Simulation summary

Within PBE, a sheet of NbSSe (remark: doubtful) is found to have a work function of 5.59 eV.
ScAlN2 (P4/mmm) ((110) biaxial strain, ε = +1.6%) was studied in LDA, where its calculated smallest direct gap equals 0.491 eV.
Within PBE, cadmium tin nitride (R3m) (at p = 3 GPa) is found to have a density of states within about 0.2 eV of the Fermi level of 0.170 states/eV per atom and a mean Fermi velocity of 1.870 10⁵ m/s.
Ru2Co3Ni5 (P-6m2) was studied in SevenNet-0 (machine-learned potential), where its shear modulus (Hill average) equals 53.33 GPa, its Young's modulus (Hill average) equals 148.2 GPa, its elastic constant C11 equals 307.6 GPa, its elastic constant C12 equals 217.3 GPa, its elastic constant C13 equals 157.4 GPa and its elastic constant C33 equals 337.5 GPa.